Task: estimate the r2SCAN+rVV10 result for monoclinic Rb2ZnBr4 [P2_1/m, No. 11].
Answer: density 3.89 g/cm³, energy above competing phases -14 meV/atom and cohesive energy 2.95 eV/atom